ScAl (Pm-3m, cubic), Re diffusing by the vacancy mechanism, starting from an Re_Sc–V_Sc pair, whose minimum-energy arrangement puts Re on the Al sublattice by PBEsol on r²SCAN geometries (remark: not checked against measurements; the host rearranges differently round the pair and the lone vacancy) -> impurity–vacancy binding energy (positive if attractive) 0.94 eV
gas-phase dissociative ionization e⁻ + La(NMe2)2(OH) → La(NMe2)2⁺ + OH + 2 e⁻ by r²SCAN-D4//ωB97X-D3(BJ) (remark: not checked against measurements) -> 0 K thermochemical limit for the reaction 9.61 eV
H at an interstitial site in amorphous In-Hf oxide (In:Hf = 5:1 at. ratio), realization no. 5 of the 155-atom cell, electron chemical potential at the CBM, atomic reference ½H2 by HSE06 (remark: a learned potential made the glass; the activation energy is too high, to judge by measurements on In-Ga-Zn oxides) -> formation plus migration energy for long-range diffusion, from the lowest-energy site, charge state +1 0.19 eV
gaseous Ge(OMe), name: methoxogermanium by binary-encounter-Bethe (BEB) theory on G0W0 levels//ωB97X-D3(BJ) (remark: not checked against measurements) -> Maxwellian electron-impact ionization rate coefficient at Te = 2 eV 8.3e-16 m³/s, Maxwellian electron-impact ionization rate coefficient at Te = 3 eV 4.1e-15 m³/s, Maxwellian electron-impact ionization rate coefficient at Te = 5 eV 1.8e-14 m³/s, Maxwellian electron-impact ionization rate coefficient at Te = 10 eV 7.4e-14 m³/s
silicon-I, substitutional Se paired with substitutional N, M_tot = 0 μ_B at q = +1, M_tot = 1 μ_B at q = 0 by HISS (remark: depends on the cell's size; such barriers missed their lab check, and real ones can be far lower) -> classical electron trapping barrier from configuration-coordinate potential energy curves, defect charge +1 before capture 0.05 eV, Marcus barrier for electron capture in charge state +1 0.03 eV
α-cristobalite SiO2(101) with a single-silanol density of 4.9 nm⁻², band of the torsion of OH bonded to Hf (one mode per cell) at the reacting site after the step Hf-O-H* + AlMe3 → Hf-O-AlMe2* + CH4 (earlier: HfCl4 binds at O-H and loses Cl as HCl, then H2O replaces the grafted group's Cl with OH, releasing HCl (three times)), 1.6 nm² surface cell by PBEsol (remark: not checked against measurements; the product may have lower forms; less sure, as it couples to atoms that were held) -> IR band intensity per simulation cell (electric field along the surface normal) 0.2 km/mol
Hf on Ga's site near the interface of amorphous HfO2 on amorphous InGaZnO4, 2.2 Å into the amorphous InGaZnO4 from interface 1, at a site bonded to 5 O, Fermi level at the VBM of amorphous InGaZnO4, against hcp Hf and α-Ga by HISS (remark: one site in one model; a hybrid's energy for a metal is a doubtful reference; not checked against measurements) -> defect formation energy in charge state +1 -7.99 eV
zincblende zinc sulphide, Au interstitial defect by r²SCAN (remark: this charge state isn't settled) -> net atomic charge of Au from Bader analysis, defect charge state +1 0.01 e, net atomic charge of Au from Bader analysis, defect charge state -1 0.02 e
β-Si3N4(0001) slab capped with 6.0 NH2/nm² and 6.0 NH/nm², etch step (*N)2(*NH)Si(CH3) + HF(g) + H2O(g) → (*N)2SiF(CH3)···*NH2 + H2O(g) (HF adding across the Si-N back bond (to *NH), with H2O as the proton's relay), cell area 1.50 nm² by HSE06-D3(BJ)//r²SCAN+rVV10 (remark: r2SCAN+rVV10 missed its lab check on barriers; a proton is already shared or passed in the adsorbed state) -> activation energy from the adsorbed state 1.41 eV
single Mg adatom on bare rutile TiO2(110), unreacted with the surface by PBEsol (remark: the same calculation in r2SCAN+rVV10 missed its lab check; depends on the slab's thickness) -> Eb = E_slab + E_atom − E_slab+atom 2.34 eV
non-crystalline Ga-Zn oxide of metal composition Ga:Zn = 1:1, O atom (bonded to 2 Ga and 1 Zn; 3.35 Å from the defect) at an O vacancy (charge 0; the missing O was bonded to 1 Ga and 3 Zn; nearest metals Zn at 1.5 Å, Zn at 1.6 Å, Zn at 1.9 Å, Ga at 1.9 Å and Zn at 3.7 Å) by HSE06 on r²SCAN geometries (remark: such values missed their lab check; a learned potential made the glass) -> ¹⁷O quadrupole coupling constant (C_Q) 5.11 MHz
MgZn7Se8 (F-43m, cubic), Ga-for-Zn substitution, ordered-alloy host, Wyckoff position 24g, coordinated by 4 Se atoms (mean bond length 2.46 Å) by r²SCAN -> number of unpaired electrons in the +1 charge state 0.0, number of unpaired electrons in the 0 charge state 1
the aqueous cleavage of the In-O bond of In(OH)F(H2O)-OIn(OH)2(H2O) (a cluster model of In2O3) by H2O2 (keeping its O-O bond), 3 further explicit waters, etchant at 1 mol/L, a path on which the metal first binds the new group by ωB97M-V/C-PCM//B3LYP-D4 (remark: this method missed its lab check; includes the metal's uptake of water; the metal may hold too few waters; forms with a further bridge, which can be much lower, were left out) -> complexation free energy at 25 °C (reactant complex minus separated reactants) -86.6 kJ/mol, Gibbs free energy of the first transition state (In-O bond formation) relative to the separated reactants at 25 °C -64.9 kJ/mol, intermediate free energy referenced to the free reactants (bond not yet broken, entering group other than water bonded to the metal, 25 °C) -87.2 kJ/mol, ΔG(isolated reactants → transition state 2) for cleavage of the In–O bond at 25 °C -41.8 kJ/mol, Gibbs free energy change from the separated reactants to the product complex at 25 °C -59.0 kJ/mol
the reaction Al(CH3)* + H* → Al* + CH4* on Al/Cu-terminated η2-CuAl(001) (axes b < c < a) by r²SCAN+rVV10//rev-vdW-DF2 (remark: this method puts whole depositions too far uphill) -> reaction energy at infinite separation of the adsorbed species -0.10 eV
rearranged form of amorphous HfO2 with F, then modified (added HF: 3.3 per nm²), recoil ejection of OH from the surface, COM kick to OH along the outward normal, 3 O-Hf bonds to slab, group's O at depth 3.07 Å from topmost atom, A_cell = 1.19 nm², T = 0 K by PBEsol on r²SCAN geometries (remark: not checked against measurements; a learned potential made the glass) -> ΔE for removal of neutral OH to infinity (all atoms frozen) 6.88 eV
fluorosilicate glass (SiOF) with 7% F (modelled as Si36F8O68), reaction Si-F + H2S → Si-SH + HF of one molecule with one Si-F bond, lowest found in a search over such bonds by r²SCAN on r²SCAN+rVV10 geometries (remark: the same calculation in r2SCAN+rVV10 missed its lab check on reaction energies; the glass is a bond-switching model) -> overall reaction energy from the separated molecule and glass to the reacted glass and gaseous by-product (negative if exothermic) 0.94 eV
Ta4N5 (I4/m), Ge on Ta's site by r²SCAN -> partial charge on germanium from Bader analysis 1.97 e, Ge site moment, m(Ge) 0 Bohr magnetons, trace of the relaxation volume tensor -0.3 Å3, shortest germanium-nitrogen distance 2.04 Å
amorphous InGaZnO_x (In/Ga/Zn molar ratio 1/3/6), O atom (bonded to 1 In, 2 Ga and 1 Zn; 3.97 Å from the defect) at interstitial H (charge +1; as a hydroxyl; nearest metals Zn at 2.3 Å, Zn at 2.4 Å, Zn at 2.8 Å, Zn at 2.9 Å and In at 2.9 Å) by r²SCAN (remark: such values missed their lab check; a learned potential made the glass; the sign means little, as η is near 1) -> ¹⁷O quadrupole coupling constant (C_Q) 4.12 MHz, electric field gradient asymmetry parameter 0.97
zincblende cadmium sulphide, Au interstitial defect by r²SCAN with HSE06 band edges (remark: a lower state may be missing) -> highest stable charge state 1 e, lowest stable charge state q 0.00 e
adsorbate-free Ir(111), C atom (in C6H18N3Si; bonded to 3 H and N; C-N 1.48 Å; one of 5 alike) of reacted SiH(NMe2)3 (split into C6H18N3Si (on Ir) and H (on Ir)), adsorbed at an areal density of 0.98/nm² by PBEsol ΔSCF on r²SCAN+rVV10 geometries (remark: not checked against measurements; other products may be lower) -> EB(C 1s) + Φ(adsorbate-free surface) − EB(C 1s, C bonded to 3 H and N in gas-phase SiH(NMe2)3) -0.09 eV
wurtzite aluminum nitride (P6_3mc, hexagonal), Ti-for-Al substitution paired with a Hf-for-Al substitution, charge 0, spin 1, about C1 symmetry, nucleus: Al with 4 N at 1.86 to 1.91 Å, 3.2 Å from the atom with the most spin by DD-PBE0 on HSE06 geometries (remark: the isotropic part lacks core polarization) -> ²⁷Al Fermi contact coupling A_iso 10.6 MHz, axial part b of the aluminum-27 hyperfine interaction (A∥ = A_iso + 2b) 0.83 MHz
Cu2O (Pn-3m), Re on Cu's site by HSE06 (remark: spin-orbit coupling matters here, and is left out; less sure for a partly filled d or f shell) -> ε(+/0) − Ev 1.23 eV, Ec − ε(+/0) 0.80 eV, ε(0/-) − Ev 1.86 eV, Ec − ε(0/-) 0.17 eV
acidic hydrolytic cleavage of the Al-O bond joining Al(OH)2(H2O) and OSi(OH)3 by H3O⁺ in aqueous solution, as a cluster model of aluminum silicate, explicit solvation by 3 extra waters, 1 molar etchant, hydrolytic mechanism by B3LYP-D4/C-PCM (remark: this method missed its lab check; the metal has fewer neighbors than in many solids, so may react far more easily than its film; the metal may hold too few waters; ωB97M-V's barriers on metals are below measured ones; forms with a further bridge, which can be much lower, were left out) -> free energy difference at 25 °C between the two points that fix the ωB97M-V barrier (upper minus lower) 37.5 kJ/mol
amorphous InGaZnO_x (In/Ga/Zn molar ratio 1/2/1), O atom (bonded to 1 In and 2 Ga; 3.04 Å from the defect) at interstitial H (charge -1; as H on metal; nearest metals Ga at 1.7 Å, In at 2.1 Å, Zn at 3.5 Å, Ga at 3.6 Å and Ga at 3.8 Å) by HSE06 on r²SCAN geometries (remark: such values missed their lab check; a learned potential made the glass; usually not the lowest form at this charge; includes a lasting rearrangement of the glass) -> ¹⁷O quadrupole coupling constant (C_Q) -3.72 MHz